Computed values

Calculations on a neutral Ta-on-Se antisite (next to 1 Sn and 2 Ta) in HfTa2SnSe8 (space group P2/m) (36-atom cell, from the pure elements) with r2SCAN+D3(BJ) yield an E_f of 2.46 eV.
With AM05, we obtain for a neutral Mg-on-P antisite in a sheet of CaMgP2Se6 (30-atom cell, from the pure elements) (remark: doubtful: it includes the strain energy of another functional's geometry) an E_f of 1.92 eV.
Calculations on neutral In on the Tl site (site 2 of 2) in monoclinic Tl3In2I5 (space group C2/m, no. 12) (supercell size: 30 atoms, reference: pure elements) with PBEsol yield an E_f of 0.40 eV.
With PET-MAD-S 1.6 (machine-learned potential), we obtain for a neutral Y vacancy defect in hexagonal CaY2Cu6 (space group P6/mmm, no. 191) (supercell size: 27 atoms, reference: pure elements) an E_f of 3.50 eV.
Calculations on a neutral Ga vacancy in Ni2GaGeO6 (space group R3) (40-atom cell, from the pure elements) with PBEsol yield an E_f of 4.45 eV.
Calculations on neutral Zr on the Ta site (site 2 of 2) in tetragonal ZrTa3C4 (space group I4/mmm, no. 139) (supercell size: 40 atoms, reference: pure elements) with OFR2 (remark: doubtful: it includes the strain energy of another functional's geometry) yield an E_f of -0.92 eV.
With PBEsol, we obtain for neutral Fe on the Pt site (next to 11 Fe and 1 Mn) in monoclinic MnFe8Pt2Pd (space group Pm, no. 6) (supercell size: 24 atoms, reference: pure elements) (remark: not the ground state) an E_f of 0.93 eV.
With r2SCAN+SOC, we obtain for the neutral C interstitial in cubic V6RhPd (space group Pm-3, no. 200) (supercell size: 32 atoms, reference: pure elements) (remark: doubtful: it includes the strain energy of another functional's geometry) an E_f of 1.13 eV.
Calculations on a neutral Fe vacancy defect (next to 8 Ni and 4 Pt) in orthorhombic Fe4Pt3Ni9 (space group Cmmm, no. 65) (supercell size: 32 atoms, reference: pure elements) with PBEsol yield an E_f of 1.33 eV.
Calculations on a neutral As vacancy defect (site 1 of 3) in rhombohedral In4Al2P3As3 (space group R3, no. 146) (supercell size: 24 atoms, reference: pure elements) with revTPSS (remark: doubtful: it includes the strain energy of another functional's geometry) yield an E_f of 1.75 eV.
Calculations on a neutral Mg vacancy defect (6-fold site) in tetragonal Mg2Pd (space group I4_1/amd, no. 141) (48-atom simulation cell, Mg-rich chemical potentials) with r2SCAN yield an E_f of 1.69 eV.
Calculations on a neutral Al vacancy defect (site 7 of 7) in orthorhombic Mg3Al13 (space group Amm2, no. 38) (32-atom simulation cell, Mg-rich chemical potentials) with WC (remark: doubtful: it includes the strain energy of another functional's geometry) yield an E_f of 0.87 eV.
With PET-OMat-S (machine-learned potential), we obtain for neutral As on the Al site (next to 4 P) in orthorhombic ordered Ga0.25Al0.75P0.75As0.25 (space group Amm2, no. 38) (supercell size: 32 atoms, reference: pure elements) an E_f of 2.50 eV.
With r2SCAN+D3(BJ), we obtain for a neutral Br vacancy in SbSBr (space group C2/m) (36-atom cell, from the pure elements) an E_f of 2.61 eV.
With PBEsol, we obtain for a neutral vanadium vacancy defect in orthorhombic VRuCoNi (space group Pmmm, no. 47) (supercell size: 32 atoms, reference: pure elements) an E_f of 3.49 eV.
With LDA, we obtain for a neutral Zn vacancy defect (site 2 of 2) in tetragonal MgHfRh4Zn2 (space group P4/mmm, no. 123) (supercell size: 32 atoms, reference: pure elements) (remark: doubtful: it includes the strain energy of another functional's geometry) an E_f of 3.53 eV.
Calculations on a neutral K vacancy defect in orthorhombic KHg2AlS4 (space group I222, no. 23) (supercell size: 32 atoms, reference: pure elements) with mBEEF (remark: doubtful: it includes the strain energy of another functional's geometry) yield an E_f of 4.46 eV.
With r2SCAN+rVV10, we obtain for a neutral Fe vacancy defect in trigonal NaFeAlH6 (space group P312, no. 149) (supercell size: 72 atoms, reference: pure elements) (remark: doubtful: it includes the strain energy of another functional's geometry) an E_f of 3.55 eV.
Calculations on a neutral Re vacancy defect (4-fold site) in monoclinic ordered MoReS2.5Te1.5 (space group Pm, no. 6) (supercell size: 48 atoms, reference: pure elements) with LDA (remark: doubtful: it includes the strain energy of another functional's geometry) yield an E_f of 1.60 eV.
With r2SCAN, we obtain for a neutral O vacancy defect (site 4 of 5) in orthorhombic MgSn2O5 (space group Cmc2_1, no. 36) (supercell size: 32 atoms, reference: pure elements) an E_f of 4.20 eV.
With PBEsol, we obtain for neutral interstitial Zn in monoclinic Pt4AuZn10 (space group C2/m, no. 12) (supercell size: 45 atoms, reference: pure elements) an E_f of -0.81 eV.
With BLYP, we obtain for a neutral Ge vacancy (site 3 of 3) in Ba2MgAl3Ge4 (space group P-4m2) (30-atom cell, from the pure elements) (remark: doubtful: it includes the strain energy of another functional's geometry) an E_f of 1.67 eV.
Calculations on a neutral Zn vacancy defect in cubic CoNiZnGe (space group F-43m, no. 216) (supercell size: 32 atoms, reference: pure elements) with r2SCAN yield an E_f of 0.68 eV.
With HSE06, we obtain for a neutral Cr vacancy defect (next to 2 Co, 4 Cr and 6 Hf) in orthorhombic HfCrCo (space group Amm2, no. 38) (supercell size: 36 atoms, reference: pure elements) (remark: doubtful: it includes the strain energy of another functional's geometry) an E_f of 1.73 eV.